{"formula": "a-Ga-Zn-O (cation ratio Ga:Zn = 5:1)", "case": "O atom (bonded to 2 Ga; to 3 Ga without the defect; 2.70 Å from the defect) at an O vacancy (charge 0; the missing O was bonded to 3 Ga; nearest metals Ga at 1.5 Å, Ga at 1.8 Å, Ga at 2.4 Å, Zn at 3.2 Å and Ga at 3.5 Å)", "xc": "r²SCAN", "remark": "such values missed their lab check; a learned potential made the glass", "electric quadrupole coupling constant C_Q of the O-17 nucleus [MHz]": 5.80, "η (EFG)": 0.73}